compound & space group & method & remark & ΔE$_f$ [eV per atom] & measured \\
\hline
otavite (CdCO3) & R-3c & DFT (r2SCAN) & doubtful: it includes the strain energy of another functional's geometry & -1.5 & formation enthalpy = -754 kJ/mol (trigonal) \\